r2SCAN meta-GGA gives the 21 non-hydroxyl O atoms (those within 4 Å of the defect) at an O vacancy holding two H (charge +2; as one H on metal and a hydroxyl; the missing O was bonded to 1 Ga and 3 Zn; nearest metals Ga at 1.7 Å, Zn at 2.1 Å, Zn at 2.2 Å, Zn at 2.7 Å and Ga at 3.0 Å) in amorphous In-Ga-Zn oxide (In:Ga:Zn = 1:3:2) (remark: not checked against measurements; a learned potential made the glass; includes a lasting rearrangement of the glass; without the cell's charged background, about 0.2 eV higher per unit of positive charge) a mean initial-state O 1s binding-energy shift (relative to the same atoms without the defect) of 0.19 eV.

PBEsol on HSE06 geometries gives the model's 2 O atoms bonded to two Al and one Si in the amorphous SiO2 on the channel's upper face in a stack of Al2O3/SiO2 (IL)/Si(001) (remark: atoms' shifts narrowly missed their lab check; one small model of the interface) a mean initial-state O 1s binding-energy shift (relative to the mean line inside the amorphous SiO2 on the channel's upper face) of 1.01 eV, a lowest initial-state O 1s binding-energy shift (relative to the mean line inside the amorphous SiO2 on the channel's upper face) of 0.99 eV and a highest initial-state O 1s binding-energy shift (relative to the mean line inside the amorphous SiO2 on the channel's upper face) of 1.04 eV.

r2SCAN meta-GGA predicts that the 12 O atoms (those within 4 Å of the defect) at an O vacancy holding one H (charge +1; as H on metal; the missing O was bonded to 3 In and 1 Ga; nearest metals In at 2.2 Å, In at 2.3 Å, Zn at 2.8 Å, In at 2.8 Å and Ga at 3.3 Å) in amorphous In-Ga-Zn oxide (In:Ga:Zn = 4:1:1) (remark: not checked against measurements; a learned potential made the glass; without the cell's charged background, about 0.2 eV higher per unit of positive charge) has a mean initial-state O 1s binding-energy shift (relative to the same atoms without the defect) of 0.04 eV.

r2SCAN meta-GGA gives the 15 O atoms (those within 4 Å of the defect) at an O vacancy holding one H (charge +1; as H on metal; the missing O was bonded to 1 In, 2 Ga and 1 Zn; nearest metals Zn at 2.0 Å, Ga at 2.2 Å, In at 2.3 Å, Zn at 3.3 Å and Ga at 3.4 Å) in InGaZnO4 in the amorphous state (remark: not checked against measurements; a learned potential made the glass; includes a lasting rearrangement of the glass; without the cell's charged background, about 0.2 eV higher per unit of positive charge) a mean initial-state O 1s binding-energy shift (relative to the same atoms without the defect) of 0.04 eV.

r2SCAN meta-GGA gives the 90 O atoms in amorphous In-Ga-Zn oxide (In:Ga:Zn = 5:1:6) (defect-free, quenched sample 3) (remark: not checked against measurements; a learned potential made the glass) a mean initial-state O 1s binding-energy shift (of the 3 bonded to 1 Ga and 3 Zn, relative to the mean of all) of 0.34 eV, a mean initial-state O 1s binding-energy shift (of the 3 bonded to 2 In and 1 Ga, relative to the mean of all) of 0.02 eV, a mean initial-state O 1s binding-energy shift (of the 6 bonded to 2 In, 1 Ga and 1 Zn, relative to the mean of all) of 0.27 eV, a mean initial-state O 1s binding-energy shift (of the 7 bonded to 2 In and 1 Zn, relative to the mean of all) of -0.49 eV, a mean initial-state O 1s binding-energy shift (of the 21 bonded to 2 In and 2 Zn, relative to the mean of all) of 0.00 eV and a mean initial-state O 1s binding-energy shift (of the 3 bonded to 3 In, relative to the mean of all) of -0.19 eV.

r2SCAN meta-GGA gives the 13 non-hydroxyl O atoms (those within 4 Å of the defect) at interstitial H (charge -1; as a hydroxyl; nearest metals Zn at 2.0 Å, Zn at 2.2 Å, Zn at 2.6 Å, In at 2.6 Å and Zn at 2.7 Å) in a-In-Zn-O (cation ratio In:Zn = 1:3) (remark: not checked against measurements; a learned potential made the glass; it may ionize in a larger cell; metals trap two of the electrons, and in HSE06 such forms are almost never as stable as charge +1; without the cell's charged background, about 0.2 eV higher per unit of positive charge) a mean initial-state O 1s binding-energy shift (relative to the same atoms without the defect) of -0.15 eV.

r2SCAN meta-GGA gives the 11 O atoms (those within 4 Å of the defect) at an O vacancy (charge +2; the missing O was bonded to 3 In; nearest metals In at 2.2 Å, In at 2.4 Å, In at 2.6 Å, In at 3.2 Å and In at 3.6 Å) in In2O3 in the amorphous state (remark: not checked against measurements; a learned potential made the glass; without the cell's charged background, about 0.2 eV higher per unit of positive charge) a mean initial-state O 1s binding-energy shift (relative to the same atoms without the defect) of 0.09 eV.

r2SCAN meta-GGA predicts that the 14 O atoms (those within 4 Å of the defect) at an O vacancy (charge 0; the missing O was bonded to 3 Ga; nearest metals Ga at 1.5 Å, Ga at 1.7 Å, Ga at 2.0 Å, Ga at 2.8 Å and Ga at 3.1 Å) in Ga2O3 in the amorphous state (remark: not checked against measurements; a learned potential made the glass) has a mean initial-state O 1s binding-energy shift (relative to the same atoms without the defect) of 0.06 eV.

r2SCAN meta-GGA gives the 14 O atoms (those within 4 Å of the defect) at an O vacancy (charge +2; the missing O was bonded to 1 In and 3 Zn; nearest metals Zn at 2.2 Å, In at 2.3 Å, Zn at 2.5 Å, Zn at 2.5 Å and Zn at 3.4 Å) in In-Ga-Zn oxide (amorphous, 3:1:2 metal atomic ratio) (remark: not checked against measurements; a learned potential made the glass; without the cell's charged background, about 0.2 eV higher per unit of positive charge) a mean initial-state O 1s binding-energy shift (relative to the same atoms without the defect) of 0.35 eV.

r2SCAN meta-GGA predicts that the 10 non-hydroxyl O atoms (those within 4 Å of the defect) at interstitial H (charge -1; as a hydroxyl; nearest metals Zn at 2.4 Å, In at 2.6 Å, In at 2.6 Å, In at 3.0 Å and In at 3.0 Å) in In-Ga-Zn oxide (amorphous, 4:2:3 metal atomic ratio) (remark: not checked against measurements; a learned potential made the glass; it may ionize in a larger cell; metals trap two of the electrons, and in HSE06 such forms are almost never as stable as charge +1; includes a lasting rearrangement of the glass; without the cell's charged background, about 0.2 eV higher per unit of positive charge) has a mean initial-state O 1s binding-energy shift (relative to the same atoms without the defect) of -0.17 eV.

r2SCAN meta-GGA predicts that the 96 O atoms in In-Ga-Zn oxide (amorphous, 5:1:3 metal atomic ratio) (defect-free, melt-quenched sample 4) (remark: not checked against measurements; a learned potential made the glass) has a mean initial-state O 1s binding-energy shift (of the 5 bonded to 2 In and 1 Ga, relative to the mean of all) of -0.01 eV, a mean initial-state O 1s binding-energy shift (of the 9 bonded to 2 In, 1 Ga and 1 Zn, relative to the mean of all) of 0.10 eV, a mean initial-state O 1s binding-energy shift (of the 7 bonded to 2 In and 1 Zn, relative to the mean of all) of -0.35 eV, a mean initial-state O 1s binding-energy shift (of the 16 bonded to 2 In and 2 Zn, relative to the mean of all) of 0.10 eV, a mean initial-state O 1s binding-energy shift (of the 8 bonded to 3 In, relative to the mean of all) of -0.39 eV and a mean initial-state O 1s binding-energy shift (of the 4 bonded to 3 In and 1 Ga, relative to the mean of all) of -0.06 eV.

r2SCAN meta-GGA gives the 12 O atoms (those within 4 Å of the defect) at an O vacancy (charge 0; the missing O was bonded to 2 Ga and 1 Zn; nearest metals Zn at 1.5 Å, Ga at 1.6 Å, Ga at 2.3 Å, Ga at 2.5 Å and Ga at 3.4 Å) in amorphous In-Ga-Zn oxide (In:Ga:Zn = 2:1:1) (remark: not checked against measurements; a learned potential made the glass) a mean initial-state O 1s binding-energy shift (relative to the same atoms without the defect) of 0.04 eV.